Simulation summary

MACE-MPA-0 (machine-learned potential) gives Mg3CdZn2Te3S3 [Pm] a formation energy of -0.84 eV per atom.
r2SCAN+D3(BJ) predicts that a two-dimensional (2D) nanosheet of monoclinic RhClI2 [C2/m, no. 12] (1 monolayer) has a formation energy of -0.65 eV per atom.
PBEsol predicts that monoclinic Ti7Fe5Co [Cm, no. 8] has a formation energy of -0.30 eV per atom.
rVV10 gives a two-dimensional (2D) nanosheet of monoclinic W2SnS5Te [Cm, no. 8] (1 monolayer) a formation energy of -0.36 eV per atom.
LDA predicts that orthorhombic HfSe5 [Cmcm, no. 63] has a formation energy of -0.69 eV per atom.
r²SCAN predicts that rhombohedral HfV3C4 [R-3m, no. 166] has a formation energy of -0.65 eV per atom.
HSE06 gives rhombohedral ScPt2Zn2Ga2 [R-3m, no. 166] (remark: doubtful: it includes the strain energy of another functional's geometry) a formation energy of -0.77 eV per atom.
PBEsol gives orthorhombic In5Sb2PS3 [Pmm2, no. 25] a formation energy of -0.25 eV per atom.
BEEF-vdW predicts that monoclinic Cu2ZrS3 [P21/m, no. 11] (remark: doubtful: it includes the strain energy of another functional's geometry) has a formation energy of -0.85 eV per atom.
HSE06 predicts that hexagonal Nb2RhAl3 [P63/mmc, no. 194] (remark: doubtful: it includes the strain energy of another functional's geometry) has a formation energy of -0.73 eV per atom.
LDA gives tetragonal Sc2IrPt [P4/mmm, no. 123] (remark: doubtful: it includes the strain energy of another functional's geometry) a formation energy of -1.14 eV per atom.
r²SCAN predicts that trigonal Rh7Co2 [P-31m, no. 162] (remark: not the ground state) has a formation energy of 0.04 eV per atom.
LDA gives Cu8In [I4/mmm] (remark: doubtful: it includes the strain energy of another functional's geometry) a formation energy of 0.05 eV per atom.
r²SCAN predicts that trigonal BaMg2PNO8 [P3, no. 143] has a formation energy of -2.20 eV per atom.
HSE06 gives LiFePb2O6 [C2/c] (remark: not the ground state; doubtful: it includes the strain energy of another functional's geometry) a formation energy of -1.13 eV per atom.
rVV10 gives monoclinic TaSn2PtSe8 [Pm, no. 6] a formation energy of -0.39 eV per atom.